Relaxed structures from a DFT study of the aqueous cleavage of the Si-O bond of Si(OH)3-OH by water; 6 further explicit waters

They can include metastable forms and fragments. Learned potentials proposed many of the starting structures.

The reactants' complex (18 H, 11 O and 1 Si atoms, singlet), relaxed in B3LYP-D4 in a continuum of water:
30
pbc="F F F"
O -0.471 1.575 0.036
Si -1.09 0.624 -1.16
O -0.655 -0.939 -0.87
O -2.701 0.837 -1.19
O -0.552 1.029 -2.643
O -1.47 0.797 2.479
O 2.208 1.428 0.116
O -3.898 0.418 1.198
O -0.216 -1.525 1.745
O 2.435 -1.157 0.879
O 2.156 0.805 -2.636
O 1.791 -1.83 -1.781
H 0.521 1.588 0.125
H -0.552 -1.217 0.077
H -3.199 0.666 -0.346
H 0.436 0.987 -2.758
H -1.299 1.367 3.243
H -1.065 1.246 1.698
H 2.375 0.515 0.479
H 2.744 2.038 0.643
H -4.183 -0.501 1.317
H -3.12 0.525 1.793
H -0.58 -2.333 2.137
H -0.662 -0.771 2.201
H 1.556 -1.324 1.284
H 2.346 -1.522 -0.028
H 2.181 -0.168 -2.5
H 2.324 1.16 -1.737
H 1.791 -2.687 -2.233
H 0.848 -1.63 -1.569

The products' complex (18 H, 11 O and 1 Si atoms, singlet), relaxed in B3LYP-D4 in a continuum of water:
30
pbc="F F F"
O -2.286 0.327 2.059
Si -1.104 -0.402 1.213
O -1.567 -0.544 -0.343
O -0.853 -1.925 1.786
O -2.185 3.015 1.926
O -0.487 1.654 -1.926
O 0.321 0.404 1.368
O -0.181 -2.087 -2.004
O 0.097 2.918 0.384
O 2.499 -0.82 0.096
O 1.064 -3.266 0.191
O 1.676 -0.037 -2.375
H -2.315 1.323 2.045
H -1.061 -1.148 -0.966
H -0.626 -2.033 2.722
H -2.924 3.404 1.435
H -0.063 2.596 -0.545
H -1.045 0.991 -1.472
H 0.492 -1.435 -2.303
H 0.342 1.355 1.083
H 0.297 -2.648 -1.353
H 2.097 -0.279 -1.507
H -1.396 3.136 1.346
H 0.822 3.559 0.338
H 1.808 -0.34 0.605
H 2.184 -1.748 0.114
H 1.279 -4.186 0.407
H 0.395 -2.978 0.849
H 2.398 0.049 -3.015
H 0.323 1.143 -2.157

An intermediate (18 H, 11 O and 1 Si atoms, singlet), relaxed in B3LYP-D4 in a continuum of water:
30
pbc="F F F"
O 0.646 2.95 -2.095
Si 0.51 1.56 -1.158
O -0.249 1.671 0.36
O 1.025 0.101 -1.859
O 2.082 1.725 -0.386
O 0.998 -2.231 1.287
O -0.243 -2.217 -1.171
O -0.355 -0.132 2.347
O -1.131 1.27 -1.854
O -2.339 -0.741 -1.034
O 3.243 -0.541 0.715
O -2.938 -0.386 1.474
H 1.511 3.377 -2.012
H -1.212 1.758 0.301
H 1.963 -0.084 -1.704
H 2.12 2.421 0.284
H 0.499 -1.537 1.788
H 1.077 -2.989 1.885
H 0.268 -1.44 -1.512
H 0.143 -2.359 -0.274
H -0.112 0.242 3.207
H -0.177 0.576 1.673
H -1.86 0.153 -1.391
H -1.151 1.267 -2.822
H -2.603 -0.602 -0.061
H -1.581 -1.434 -1.038
H 2.506 -1.156 0.904
H 2.812 0.272 0.358
H -2.059 -0.344 1.928
H -3.395 -1.15 1.859

An intermediate (18 H, 11 O and 1 Si atoms, singlet), relaxed in B3LYP-D4 in a continuum of water:
30
pbc="F F F"
O 0.353 -0.585 0.953
Si -1.22 -0.788 0.465
O -1.565 -0.615 -1.164
O -1.173 -2.499 0.389
O -1.405 1.268 0.406
O 0.529 2.416 -1.134
O -2.418 -0.721 1.613
O 1.592 1.875 1.316
O 0.727 0.198 -2.638
O 2.157 -1.537 -0.992
O 0.449 -3.696 -1.463
O -0.683 2.409 2.733
H 0.727 0.309 1.123
H -1.736 -1.463 -1.601
H -1.076 -2.949 1.24
H -1.237 1.725 1.276
H 0.7 1.683 -1.787
H -0.797 1.722 -0.233
H 2.556 1.882 1.413
H -2.753 0.148 1.872
H 1.396 2.205 0.408
H -0.89 3.351 2.828
H -0.14 -0.076 -2.272
H 1.357 -0.39 -2.155
H 1.623 -1.212 -0.234
H 1.699 -2.375 -1.232
H 0.715 -4.565 -1.13
H -0.162 -3.33 -0.773
H 0.249 2.375 2.419
H 0.426 3.231 -1.647
